Simulation summary

| Crystal | Symmetry | Case | Method | Remark | Density of electronic states g(E) within roughly 0.2 eV on either side of the Fermi level [states/eV per atom] | Degree of spin polarisation around E_F [%] | Highest spin magnetic moment among all atomic sites [μ_B] |
|---|---|---|---|---|---|---|---|
| Cr3Au5 | Cmmm | at 4 GPa | r²SCAN | not the ground state | 0.468 | 32.25 | 3.900 |